formula; symmetry; system; method; remark; result; expt.
AuCuSnBi; P3m1, #156; (11-20)-oriented surface, 8.9 Å thin film; DFT-PBE; -; "average nearest-neighbor distance 2.698 angstrom; separation of the film's two opposite outermost atomic planes 6.820 angstrom; minimum atomic pair distance r_min 2.656 angstrom"; -
FeCoB; Fmmm, #69; (110)-oriented surface, 3.6 Å thin film; DFT-PBE; -; magnetic moment per atom 1.09 μ_B/atom; -
chalcopyrite zinc germanium arsenide; -; -; DFT-PBE; -; "C44 47.84 GPa; VRH Poisson's ratio 0.245; longitudinal sound velocity vl (polycrystalline) 4.643 km/s; polycrystalline transverse sound velocity 2.700 km/s; Debye temperature from elastic wave velocities 311.4 K"; transverse speed of sound 2.73 km/s, Debye temperature 263 K (from elastic constants)
antimony telluride (Sb2Te3); Pnma, #62; 2D form, thickness 1 layer; HSEsol; -; theoretical lowest direct band-gap energy E_dir 1.221 eV; -
CoAg; R-3m; (10-10) surface, 4.6 Å film; DFT-PBEsol; -; surface energy per unit area 1.38 J/m^2; -
BiSbTe3; R3m; sheet, 3 layers; PBE+D3(BJ); doubtful; VBM depth below vacuum 4.79 eV; -
InGaO3; R32, #155; -; r²SCAN+D3(BJ); -; heat of formation -1.95 eV/atom; -
ScInAl2N4; P2/m, #10; -; DFT-PBE; doubtful: it includes the strain energy of another functional's geometry; heat of formation -0.89 eV/atom; -
TiVO4; Pc; (010) surface, 4.6 Å film; DFT-PBEsol; -; magnetic moment per atom 0.17 μ_B/atom; -
W2Ga5; P4/mbm, #127; (100)-oriented surface, 4.5 Å thin film; r²SCAN+rVV10; -; theoretical band gap 0.00 eV; -
SnPtSe2S2; -; 2D form; HSEsol; -; EA 4.53 eV; -
D022 vanadium trialuminide; I4/mmm, #139; -; MACE-MPA-0 (machine-learned potential); -; cell volume per atom 14.2 Å3/atom; -
In2TeSe; P4/mmm; (110) surface, 6.1 Å film; DFT-PBE; -; density of states within about 0.2 eV of the Fermi energy 0.395 states/eV per atom; -
BaSrNb2O6; Fm-3m, #225; potassium dopant on a strontium site (K_Sr), sublattice concentration 1/4; DFT-PBE; -; "cell length a 8.182 angstrom; avg. dopant–NN distance (12 neighbors) 2.945 angstrom; per-atom volume change ΔV/V0 -0.375 %"; -
BiSbSeTe2; R3m, #160; 2D form, 2 layers thick; MACE-MPA-0+D3(BJ) (machine-learned potential); -; cleaving energy 0.44 J/m^2; -
Ti2CO; R-3m, #166; -; DFT-PBEsol; -; "cell length a 3.006 angstrom; cell length c 15.01 angstrom"; -